Computed values

HSE06+D3 predicts that orthorhombic chlorotrifluoromethane (Cmc2<sub>1</sub>, No. 36) (under 4.5 GPa pressure) (remark: doubtful: two programs disagree under rVV10) has a shortest C nearest-neighbour distance of 1.331 Å, a longest C bond length in the first coordination shell of 1.332 Å and a change in cell volume of -23.81 %.
r²SCAN predicts that tetragonal Sc<sub>3</sub>Co<sub>2</sub>Zn (P4/mmm, No. 123) has an atomic volume of 16.6 Å³ per atom.
PET-OMat-S (machine-learned potential) gives Hf5Ti3Mo6 (Pm) a formation energy from the elements of 0.04 eV/atom.
PBEsol predicts that hexagonal NaLuTe<sub>2</sub> (P-6m2, No. 187) has a DOS within ~0.4 eV of E<sub>F</sub> of 0.397 states/eV per atom and an energy relative to the ordered P63/mmc structure of 238.1 meV per atom.